With SevenNet-l3i5 (machine-learned potential), we obtain for trigonal RhCo₃Ni₂(112̄0) (P3m1) (5.1 Å thin film) a specific surface energy of 2.30 J/m².

With r²SCAN+D3(BJ)-ATM, we obtain for the (101) surface of Ti4NbGa3 (I4/mcm) (11.2 Å film) (remark: doubtful: it includes the strain energy of another functional's geometry) a specific surface energy of 2.20 J/m².

With PET-OMat-S (machine-learned potential), we obtain for orthorhombic Co₃Si(010) (Cmcm) (3.7 Å thin film) a specific surface energy of 2.33 J/m².

With r²SCAN+D3(BJ)+SOC, we obtain for orthorhombic Pt₅Cu₆Zn(001) (Immm) (11.4 Å thin film) (remark: doubtful: it includes the strain energy of another functional's geometry) a specific surface energy of 2.47 J/m².

Calculations on the (100) surface of HfNiGe2 (P4/nmm) (5.7 Å film) with hybrid DFT (HSE06) (remark: doubtful: it includes the strain energy of another functional's geometry) yield a specific surface energy of 1.83 J/m².

With WC, we obtain for trigonal Cs₃RbNa₂As₂(112̄0) (P3m1) (5.4 Å thin film) (remark: doubtful: it includes the strain energy of another functional's geometry) a specific surface energy of 0.26 J/m².

With PET-OMat-S (machine-learned potential), we obtain for rhombohedral In₂Ga₂N₃As(112̄0) (R3m) (8.9 Å thin film) a specific surface energy of 0.66 J/m².

Calculations on the (010) surface of SrZnO2 (Pnma) (8.3 Å film) with r²SCAN+D4 yield a specific surface energy of 1.64 J/m².

Calculations on rhombohedral Ag₂CuAl₂(112̄0) (R3m) (5.7 Å thin film) with EAM (force field) yield a specific surface energy of 1.18 J/m².

Calculations on NiAs-type MgTe(112̄0) (10.5 Å thin film) with revTPSS (remark: doubtful: it includes the strain energy of another functional's geometry) yield a specific surface energy of 0.51 J/m².

Calculations on cubic Ni₆BSn₂(111) (Fm3̄m) (4.3 Å thin film) with DFT (r2SCAN) yield a specific surface energy of 1.41 J/m².

With EAM (force field), we obtain for tetragonal Ag₂Al(100) (P4/nmm) (8.6 Å thin film) a specific surface energy of 1.09 J/m².